Simulation summary

Task: estimate the harmonic transition-state theory on RPBE//rev-vdW-DF2 result for the reaction AlH(acac)* → Al(acac)* + H* on Al/Co-terminated CoAl(110) (acac: acetylacetonate).
Answer: log₁₀(k_−1/s⁻¹), reverse step, per site with θ = 1 for each reacting adsorbate, T = 300 °C 12.1